Compound; Case; Method; Remark; Result
amorphous In-Ga-Zn oxide (In:Ga:Zn = 3:1:1); "O atom (bonded to 3 In and 1 Ga; 3.90 Å from the defect) at interstitial H (charge +1; as a hydroxyl; nearest metals Zn at 2.3 Å, In at 2.6 Å, In at 2.6 Å, In at 2.6 Å and In at 3.0 Å)"; LAK on r²SCAN geometries; "such values missed their lab check; a learned potential made the glass; the structure isn't a minimum in HSE06; includes a lasting rearrangement of the glass"; nuclear quadrupole coupling constant C_Q of ¹⁷O 2.44 MHz
Ga-Zn-O in the amorphous phase (Ga:Zn at. ratio 1:1); "O atom (neighbours Ga at 1.90 Å (which has 4 O), Ga at 1.93 Å (3 O), Zn at 2.06 Å (4 O), Zn at 2.20 Å (4 O); 2.77 Å from the defect) at an O vacancy holding one H (charge +1; as H on metal; the missing O was bonded to 2 Ga and 1 Zn; nearest metals Ga at 1.8 Å, Ga at 2.7 Å, Zn at 3.0 Å, Zn at 3.5 Å and Ga at 3.6 Å)"; DFT (r2SCAN); "such values missed their lab check; a learned potential made the glass; the sign means little, as η is near 1"; "nuclear quadrupole coupling constant C_Q of ¹⁷O -1.76 MHz; quadrupolar asymmetry parameter η_Q 0.83"